When a Zn substitutional on Al (6-fold site) in Ag2Al7CaSr2 (C2/m) (1 in every 21 substituted) is calculated with GGA-PBEsol, the density of states within about 0.4 eV of the Fermi level is 0.416 states/eV per atom.